First-principles data

bare Cu(111), surface Cu atom (bonded to 9 Cu, and to N of the adsorbate; 0.1 Å above the adsorbate-free surface's top heavy atom; one of 2 alike) beside the adsorbed product of the step NH3 → NH2* + H* (NH3 dissociates at a bond to H), coverage 1.14 per nm² / r2SCAN+rVV10 (remark: the product may have lower forms) / shortest Cu–Cu bond length 2.50 angstrom / Cu-Cu bond length (max) 2.61 angstrom / r(Cu_surf–N_ads) 1.96 angstrom